## (101) NbGa2Al surface (I-4m2), terminated by Ga over Al and, on the other side, terminated by Ga over Nb
r²SCAN results
mean surface energy: 1.93 J/m²
mean tensile surface stress averaged over directions: 1.6 N/m

## (10-10) Y10IrAl3 surface (P63/mmc), terminated by 2 Y over Y and, on the other side, terminated by Y over 2 Al
r²SCAN results
mean surface energy: 1.14 J/m²
mean tensile surface stress averaged over directions: 1.4 N/m

## (101) ScNiCuSi2 surface (I-4m2), terminated by a half layer of Sc over Ni and, on the other side, terminated by a half layer of Sc over Cu
r²SCAN results
mean surface energy: 1.88 J/m²
mean tensile surface stress averaged over directions: 0.6 N/m

## (111) BaMgCoF6 surface (C2/c), terminated by F over Ba and, on the other side, terminated by F over Co and F
r2SCAN+U results
mean surface energy: 0.61 J/m²
empty surface states below conduction bottom: 0.57 eV
mean tensile surface stress averaged over directions: 0.1 N/m

## (210) cubic antiperovskite potassium auride oxide surface, terminated by KAu over K2O and, on the other side, terminated by K2O over KAu
r2SCAN+rVV10 results
mean surface energy: 0.43 J/m²
filled surface states above valence top: 0.33 eV
mean tensile surface stress averaged over directions: 0.3 N/m

## (001) Zn2GaPN4 surface (I-4), terminated by a half layer of N over ZnP and, on the other side, terminated by a half layer of N over ZnGa
r²SCAN results
mean surface energy: 2.97 J/m²
mean tensile surface stress averaged over directions: 1.2 N/m

## (001) V4As3 surface (C2/m), terminated by As over V and As and, on the other side, terminated by V over As
r²SCAN results
mean surface energy: 1.44 J/m²
mean tensile surface stress averaged over directions: 0.5 N/m

## millerite (nickel monosulfide), (10-11) surface plane, terminated by S over Ni and, on the other side, terminated by 2 S over 2 Ni
r²SCAN results
mean surface energy: 0.71 J/m²
mean tensile surface stress averaged over directions: 0.7 N/m